DFT results

Within DFT-HSE06, Mg2ZnO3 (space group P4/nmm, tetragonal) (ε = +3% along [100], all other strain components zero) is found to have a calculated band gap Eg of 3.97 eV.

Within PBEsol+DMFT, WVC2 (space group Pmm2, orthorhombic) is found to have a highest long-lived on-site d-electron moment in the paramagnetic (PM) phase of 0.190 Bohr magnetons, a max. instantaneous d moment of 1.744 Bohr magnetons and a quasiparticle mass renormalisation of 1.137.

In3GaP2Sb2 (space group C2) (+3% biaxial strain in the (100) plane) was studied in DFT-PBEsol, where its min. optical phonon freq. at Γ (imag. as negative) equals 50.93 cm⁻¹.

YPdCu4 (space group R3m, rhombohedral) was studied in DFT-PBEsol, where its polycrystalline shear modulus in the Voigt-Reuss-Hill approximation equals 50.67 GPa, its modulus of elasticity (Hill average) equals 134.4 GPa, its elastic stiffness constant C11 equals 205.1 GPa, its elastic stiffness constant C12 equals 105.6 GPa, its elastic stiffness constant C13 equals 93.55 GPa and its elastic stiffness constant C33 equals 172.3 GPa.

Cu2ZnIn2Se3S2 (space group Cm, monoclinic) was studied in DFT-PBEsol, where its polycrystalline shear modulus in the Voigt-Reuss-Hill approximation equals 25.26 GPa, its modulus of elasticity (Hill average) equals 67.40 GPa, its Poisson's ratio from the Hill-averaged bulk and shear moduli equals 0.334, its polycrystalline longitudinal sound velocity equals 4.344 km s⁻¹, its shear sound speed (polycrystalline) equals 2.167 km s⁻¹ and its θD from elastic constants equals 257.1 K.

Pb4Sn2S3Se3 (space group C2/m, monoclinic) was studied in optB88-vdW (remark: doubtful: the gap is so narrow that the bands may be crossed or inverted), where its calculated minimum direct band gap equals 0.111 eV.

InGa5P4As2 (space group P1, triclinic) was studied in PET-OMat-S (machine-learned potential), where its average volume per atom equals 22.7 Å^3/atom.

Within SevenNet-l3i5 (machine-learned potential), CaCuF6 (space group R-3, rhombohedral) (ε_biax = -0.8% in the (0001) plane) is found to have a min. optical phonon freq. at Γ (imag. as negative) of 99.00 cm⁻¹.

Within DFT-PBEsol, Sc2TeS (space group P63/mmc) is found to have an average volume per atom of 20.2 Å^3/atom.

Al2AsSb (space group P-4m2, tetragonal) was studied in PBEsol+D3(BJ), where its calculated band gap Eg equals 0.66 eV.

Within PET-OMat-S (machine-learned potential), ZrVMo (space group Imma) is found to have an average volume per atom of 17.5 Å^3/atom.

Within DFT-r2SCAN, RbSnInBr4Cl2 (space group C2) is found to have an ε∞ (isotropic average) of 3.170 and a mean long-wavelength refractive index of 1.780.